Calculated properties

neutral complex [Fe(C2H3O2)(OH)(H2O)4] in water, octahedral, quintet, ligand bound by 1 carboxyl O; ligand, in any protonation state: acetate | B3LYP-D4/C-PCM with no outer waters | bond length from Fe to the ligand's carboxyl O: 2.098 Å | bond length from Fe to hydroxide: 1.955 Å | shortest bond length from Fe to water: 2.246 Å | longest bond length from Fe to water: 2.299 Å